Simulation summary

r2SCAN + Boltzmann transport with a constant mean free path gives intermetallic SrSn3 in R-3m, No. 166 (r2SCAN structure) (remark: this method missed its lab check) an ordinary Hall coefficient R0 at 295 K in a weak field parallel to a (negative for electron-like carriers) of 7.51 ×10⁻¹⁰ m³/C, a weak-field ordinary Hall constant at 295 K for a c-axis field (positive if hole-like) of 5.50 ×10⁻¹⁰ m³/C and a directionally averaged low-field Hall coefficient R0 at T = 295 K of 6.84 ×10⁻¹⁰ m³/C.